First-principles data

## the reaction Ni(CH3N(CH2)CH2CH2N(CH3)CH3)Cl2* → NiCl2* + CH3N(CH2)CH2CH2N(CH3)CH3* on Ni/Si-terminated NiSi(111)
harmonic transition-state theory on optB88-vdW//rev-vdW-DF2 results
remark: the same calculation in rev-vdW-DF2 missed its lab check on barriers; the barrier may be far too high, as the path may not begin at the reactant's lowest pose; no saddle, as the path falls straight to the products
log10 k_f(200 °C) in s⁻¹: 9.3
log10 k_f(300 °C) in s⁻¹: 9.8
log10 k_f(400 °C) in s⁻¹: 10.2
log10 of the reverse reaction rate per site in s⁻¹ at unit coverages and 300 °C: 9.1

## the reaction Al(C2H5)2Cl* → Al(C2H5)2* + Cl* on Al/Rh-terminated RhAl(110)
harmonic transition-state theory on r2SCAN+rVV10//rev-vdW-DF2 results
remark: the same calculation in rev-vdW-DF2 missed its lab check on barriers
log10 k_f(200 °C) in s⁻¹: 10.6
log10 k_f(300 °C) in s⁻¹: 11.2
log10 k_f(400 °C) in s⁻¹: 11.6
log10 of the reverse reaction rate per site in s⁻¹ at unit coverages and 300 °C: 10.4
log10 of the reaction probability per incident gas molecule at 300 °C: 0.0

## loss of one I atom from adsorbed CH3I to the surface, forming CH3* and I*, on Si-terminated TiSi2 (C54) (111)
harmonic transition-state theory on r2SCAN+rVV10//rev-vdW-DF2 results
remark: the same calculation in rev-vdW-DF2 missed its lab check on barriers
log10 k_f(200 °C) in s⁻¹: 3.7
log10 k_f(300 °C) in s⁻¹: 5.3
log10 k_f(400 °C) in s⁻¹: 6.4
log10 of the reverse reaction rate per site in s⁻¹ at unit coverages and 300 °C: -5.2
log10 of the reaction probability per incident gas molecule at 300 °C: -5.2

## dissociation of adsorbed SiH2F2 into adsorbed SiH2F and F on Mo/Si-terminated tetragonal MoSi2(110)
harmonic transition-state theory on RPBE//rev-vdW-DF2 results
remark: it probably has a faster way to split
log10 k_f(200 °C) in s⁻¹: 4.1
log10 k_f(300 °C) in s⁻¹: 5.7
log10 k_f(400 °C) in s⁻¹: 6.8
log10 of the reverse reaction rate per site in s⁻¹ at unit coverages and 300 °C: 8.9
log10 of the reaction probability per incident gas molecule at 300 °C: -5.9

## decomposition of adsorbed CH3C(CH3)N to adsorbed CH3C(CH2)N and adsorbed H on the nitrogen-terminated (10-11) face of ε-TaN
harmonic transition-state theory on RPBE//rev-vdW-DF2 results
log10 k_f(200 °C) in s⁻¹: 5.0
log10 k_f(300 °C) in s⁻¹: 6.3
log10 k_f(400 °C) in s⁻¹: 7.3
log10 of the reverse reaction rate per site in s⁻¹ at unit coverages and 300 °C: 0.5

## surface reaction Al(CH3)3Cl_ads → Al(CH3)2Cl_ads + CH3_ads on RuAl(100), Al termination
harmonic transition-state theory on rev-vdW-DF2 results
remark: this method missed its lab check on barriers; an adsorbate has partly split; only an estimate, as no saddle converged
log10 k_f(200 °C) in s⁻¹: 8.9
log10 k_f(300 °C) in s⁻¹: 9.7
log10 k_f(400 °C) in s⁻¹: 10.2

## the reaction Al(CH3)ClF* → Al(CH3)F* + Cl* on Al-terminated Al3Ti(110)
harmonic transition-state theory on RPBE//rev-vdW-DF2 results
log10 k_f(200 °C) in s⁻¹: 10.4
log10 k_f(300 °C) in s⁻¹: 10.8
log10 k_f(400 °C) in s⁻¹: 11.1
log10 of the reverse reaction rate per site in s⁻¹ at unit coverages and 300 °C: 12.0
log10 of the reaction probability per incident gas molecule at 300 °C: 0.0

## dissociation of adsorbed Si2Cl6 into SiCl2SiCl3* and Cl* on Si-terminated TaSi2(10-12)
harmonic transition-state theory on optB88-vdW//rev-vdW-DF2 results
remark: the same calculation in rev-vdW-DF2 missed its lab check on barriers
log10 k_f(200 °C) in s⁻¹: 8.4
log10 k_f(300 °C) in s⁻¹: 9.0
log10 k_f(400 °C) in s⁻¹: 9.5
log10 of the reverse reaction rate per site in s⁻¹ at unit coverages and 300 °C: -0.8
log10 of the reaction probability per incident gas molecule at 300 °C: -2.6

## breakdown of CH3C(C)OH already adsorbed on ruthenium (0001) into CH3CC* and OH*
harmonic transition-state theory on r2SCAN+rVV10//rev-vdW-DF2 results
remark: the same calculation in rev-vdW-DF2 missed its lab check on barriers
log10 k_f(200 °C) in s⁻¹: 7.1
log10 k_f(300 °C) in s⁻¹: 8.1
log10 k_f(400 °C) in s⁻¹: 8.8
log10 of the reverse reaction rate per site in s⁻¹ at unit coverages and 300 °C: 2.0

## bond-breaking step that turns adsorbed Ti(NH3)F2 into adsorbed Ti(NH3)F plus fluorine adatom on N/Ti-terminated TiN(100)
harmonic transition-state theory on r2SCAN+rVV10//rev-vdW-DF2 results
remark: the same calculation in rev-vdW-DF2 missed its lab check on barriers
log10 k_f(200 °C) in s⁻¹: -2.6
log10 k_f(300 °C) in s⁻¹: 0.1
log10 k_f(400 °C) in s⁻¹: 2.0
log10 of the reverse reaction rate per site in s⁻¹ at unit coverages and 300 °C: 12.4

## the reaction SiH3Cl* → SiH2Cl* + H* on Si-terminated PtSi(011) (axes b < a < c)
harmonic transition-state theory on rev-vdW-DF2 results
remark: this method missed its lab check on barriers
log10 k_f(200 °C) in s⁻¹: 8.6
log10 k_f(300 °C) in s⁻¹: 9.1
log10 k_f(400 °C) in s⁻¹: 9.5
log10 of the reverse reaction rate per site in s⁻¹ at unit coverages and 300 °C: -1.3
log10 of the reaction probability per incident gas molecule at 300 °C: -3.4

## surface reaction SiHN(CH3)2_ads → N(CH3)2_ads + SiH_ads on NbSi2(10-12), Si termination
harmonic transition-state theory on optB88-vdW//rev-vdW-DF2 results
remark: the same calculation in rev-vdW-DF2 missed its lab check on barriers; the barrier may be too low, as DFT didn't follow the whole path
log10 k_f(200 °C) in s⁻¹: 10.3
log10 k_f(300 °C) in s⁻¹: 10.8
log10 k_f(400 °C) in s⁻¹: 11.1
log10 of the reverse reaction rate per site in s⁻¹ at unit coverages and 300 °C: 7.1

## elementary step CH3CH2OH* → CH2CH2OH* + H* on Cl-covered Rh(111) with 6.0 preadsorbed Cl atoms per nm², simulation cell of 1.01 nm² in the surface plane
harmonic transition-state theory on r2SCAN+rVV10//rev-vdW-DF2 results
remark: the same calculation in rev-vdW-DF2 missed its lab check on clean surfaces' barriers; the slab's lower magnetic state isn't used
log10 k_f(200 °C) in s⁻¹: 4.3
log10 k_f(300 °C) in s⁻¹: 5.5
log10 k_f(400 °C) in s⁻¹: 6.4
log10 of the reverse reaction rate per site in s⁻¹ at unit coverages and 300 °C: 8.7

## Si2H6* → 2 SiH3* on (CH3)3CN-precovered Mo(110) (2.9 (CH3)3CN/nm²), simulation cell of 1.75 nm² in the surface plane
harmonic transition-state theory on rev-vdW-DF2 results
remark: this method missed its lab check on clean surfaces' barriers; it may split as it lands; the path may rise further; only an estimate, as no saddle converged
log10 k_f(200 °C) in s⁻¹: 8.2
log10 k_f(300 °C) in s⁻¹: 8.7
log10 k_f(400 °C) in s⁻¹: 9.1

## reaction HMe-amd* → Me-amd* + H* on Sc/Si-terminated ScSi(010) (axes c < a < b), HMe-amd: N,N'-dimethylacetamidine, Me-amd: N,N'-dimethylacetamidinate
harmonic transition-state theory on optB88-vdW//rev-vdW-DF2 results
remark: the same calculation in rev-vdW-DF2 missed its lab check on barriers; the program warned about an electronic state
log10 k_f(200 °C) in s⁻¹: 10.4
log10 k_f(300 °C) in s⁻¹: 11.0
log10 k_f(400 °C) in s⁻¹: 11.5
log10 of the reverse reaction rate per site in s⁻¹ at unit coverages and 300 °C: -2.3
log10 of the reaction probability per incident gas molecule at 300 °C: 0.0

## bond-breaking step that turns adsorbed CH3NCH2 into adsorbed CH3NCH plus hydrogen adatom on Hf/N-terminated HfN(100)
harmonic transition-state theory on optB88-vdW//rev-vdW-DF2 results
remark: the same calculation in rev-vdW-DF2 missed its lab check on barriers; the program warned about an electronic state
log10 k_f(200 °C) in s⁻¹: 6.6
log10 k_f(300 °C) in s⁻¹: 7.7
log10 k_f(400 °C) in s⁻¹: 8.5
log10 of the reverse reaction rate per site in s⁻¹ at unit coverages and 300 °C: 7.5
log10 of the reaction probability per incident gas molecule at 300 °C: 0.0

## the reaction Ir(hfac)(CO)2* → Ir(hfac)(CO)* + CO* on Ir(211), hfac: hexafluoroacetylacetonate
harmonic transition-state theory on rev-vdW-DF2 results
remark: this method missed its lab check on barriers
log10 k_f(200 °C) in s⁻¹: 12.7
log10 k_f(300 °C) in s⁻¹: 12.8
log10 k_f(400 °C) in s⁻¹: 12.8
log10 of the reverse reaction rate per site in s⁻¹ at unit coverages and 300 °C: 6.0
log10 of the reaction probability per incident gas molecule at 300 °C: 0.0

## the reaction MoON* → MoO* + N* on Mo/N-terminated β-Mo2N(001)
harmonic transition-state theory on optB88-vdW//rev-vdW-DF2 results
remark: the same calculation in rev-vdW-DF2 missed its lab check on barriers
log10 k_f(200 °C) in s⁻¹: 1.4
log10 k_f(300 °C) in s⁻¹: 3.5
log10 k_f(400 °C) in s⁻¹: 4.9
log10 of the reverse reaction rate per site in s⁻¹ at unit coverages and 300 °C: 5.7

## ligand-loss step on Al/Ir-terminated IrAl(110) (Ir(CH3C(CH2)CH3)(CO)3* → Ir(CO)3* + CH3C(CH2)CH3*)
harmonic transition-state theory on RPBE//rev-vdW-DF2 results
remark: no saddle, and the path may rise further
log10 k_f(200 °C) in s⁻¹: 13.0
log10 k_f(300 °C) in s⁻¹: 13.1
log10 k_f(400 °C) in s⁻¹: 13.1
log10 of the reverse reaction rate per site in s⁻¹ at unit coverages and 300 °C: 7.4

## reaction Si(CH3)2(N(C(CH3)(NCH3))(CH3))* → Si(CH3)(N(C(CH3)(NCH3))(CH3))* + CH3* on Cu(111)
harmonic transition-state theory on rev-vdW-DF2 results
remark: this method missed its lab check on barriers
log10 k_f(200 °C) in s⁻¹: -1.2
log10 k_f(300 °C) in s⁻¹: 1.3
log10 k_f(400 °C) in s⁻¹: 3.0
log10 of the reverse reaction rate per site in s⁻¹ at unit coverages and 300 °C: 8.4

## Al–I bond cleavage (Al(CH3CH(CH2)CH3)3I* → Al(CH3CH(CH2)CH3)3* + I*) on the Al/Sc termination of Al3Sc(111)
harmonic transition-state theory on rev-vdW-DF2 results
remark: this method missed its lab check on barriers; an adsorbate has partly split
log10 k_f(200 °C) in s⁻¹: 10.6
log10 k_f(300 °C) in s⁻¹: 11.0
log10 k_f(400 °C) in s⁻¹: 11.2

## the reaction HN(CH3)2* → N(CH3)2* + H* on W(110)
harmonic transition-state theory on r2SCAN+rVV10//rev-vdW-DF2 results
remark: the same calculation in rev-vdW-DF2 missed its lab check on barriers
log10 k_f(200 °C) in s⁻¹: 6.6
log10 k_f(300 °C) in s⁻¹: 7.8
log10 k_f(400 °C) in s⁻¹: 8.7
log10 of the reverse reaction rate per site in s⁻¹ at unit coverages and 300 °C: -1.0
log10 of the reaction probability per incident gas molecule at 300 °C: 0.0

## elementary step *Al(N(CH3)2)2 → *Al(N(CH3)2) + *N(CH3)2 over the Al–Co-terminated CoAl (110) facet
harmonic transition-state theory on rev-vdW-DF2 results
remark: this method missed its lab check on barriers
log10 k_f(200 °C) in s⁻¹: 7.5
log10 k_f(300 °C) in s⁻¹: 8.6
log10 k_f(400 °C) in s⁻¹: 9.3
log10 of the reverse reaction rate per site in s⁻¹ at unit coverages and 300 °C: 8.2

## reaction CH2C* → CH2* + C* on Si-terminated HfSi(210) (axes b < c < a)
harmonic transition-state theory on r2SCAN+rVV10//rev-vdW-DF2 results
remark: the same calculation in rev-vdW-DF2 missed its lab check on barriers
log10 k_f(200 °C) in s⁻¹: -9.4
log10 k_f(300 °C) in s⁻¹: -5.4
log10 k_f(400 °C) in s⁻¹: -2.7

## dissociation of adsorbed MoO2Cl2 into MoO2Cl* and Cl* on Si-terminated Mo3Si(110)
harmonic transition-state theory on r2SCAN+rVV10//rev-vdW-DF2 results
remark: the same calculation in rev-vdW-DF2 missed its lab check on barriers; it probably has a faster way to split
log10 k_f(200 °C) in s⁻¹: 9.7
log10 k_f(300 °C) in s⁻¹: 10.2
log10 k_f(400 °C) in s⁻¹: 10.6
log10 of the reverse reaction rate per site in s⁻¹ at unit coverages and 300 °C: 8.2
log10 of the reaction probability per incident gas molecule at 300 °C: 0.0

## the reaction Si3H8* + I* → SiH3SiH2SiH2* + HI* on Si-terminated ZrSi2(021) (axes c < a < b)
harmonic transition-state theory on rev-vdW-DF2 results
remark: this method missed its lab check on barriers; a pose with a barely broken bond is lower; the barrier may be too low, as DFT didn't follow the whole path
base-10 logarithm of the per-site forward rate constant in s⁻¹ at 200 °C and unit coverages: -2.1
base-10 logarithm of the per-site forward rate constant in s⁻¹ at 300 °C and unit coverages: 0.5
base-10 logarithm of the per-site forward rate constant in s⁻¹ at 400 °C and unit coverages: 2.3

## decomposition of adsorbed CHCCHCHC to adsorbed CCHCHC and adsorbed CH on Al-terminated θ-CuAl2(001)
harmonic transition-state theory on rev-vdW-DF2 results
remark: this method missed its lab check on barriers; the surface itself rearranges
log10 k_f(200 °C) in s⁻¹: -3.2
log10 k_f(300 °C) in s⁻¹: -0.4
log10 k_f(400 °C) in s⁻¹: 1.7
log10 of the reverse reaction rate per site in s⁻¹ at unit coverages and 300 °C: 2.7

## fragmentation of Ta(CH3C(CH2)CH3)I4 into TaI4 and CH3C(CH2)CH3 (all adsorbed) on the aluminum-terminated (110) facet of Al3Ta
harmonic transition-state theory on RPBE//rev-vdW-DF2 results
remark: close to its periodic image, so may depend on the cell's size
log10 k_f(200 °C) in s⁻¹: 9.9
log10 k_f(300 °C) in s⁻¹: 10.4
log10 k_f(400 °C) in s⁻¹: 10.8
log10 of the reverse reaction rate per site in s⁻¹ at unit coverages and 300 °C: -4.2

## CH3O(ads) → CH3(ads) + O(ads) on Al-terminated γ-TiAl(110)
harmonic transition-state theory on rev-vdW-DF2 results
remark: this method missed its lab check on barriers; the program warned about an electronic state
log10 k_f(200 °C) in s⁻¹: 3.3
log10 k_f(300 °C) in s⁻¹: 5.2
log10 k_f(400 °C) in s⁻¹: 6.5

## SiCl2* → SiCl* + Cl* step on the Si-terminated RhSi(011) slab (MnP prototype, axes b < a < c)
harmonic transition-state theory on optB88-vdW//rev-vdW-DF2 results
remark: the same calculation in rev-vdW-DF2 missed its lab check on barriers
log10 k_f(200 °C) in s⁻¹: 9.7
log10 k_f(300 °C) in s⁻¹: 10.3
log10 k_f(400 °C) in s⁻¹: 10.7
log10 of the reverse reaction rate per site in s⁻¹ at unit coverages and 300 °C: 9.4
log10 of the reaction probability per incident gas molecule at 300 °C: 0.0

## dissociation of adsorbed CoH(PF3)2 into Co(PF3)2* and H* on Si-terminated CoSi2(111)
harmonic transition-state theory on rev-vdW-DF2 results
remark: this method missed its lab check on barriers
log10 k_f(200 °C) in s⁻¹: 12.1
log10 k_f(300 °C) in s⁻¹: 12.3
log10 k_f(400 °C) in s⁻¹: 12.4
log10 of the reverse reaction rate per site in s⁻¹ at unit coverages and 300 °C: 9.9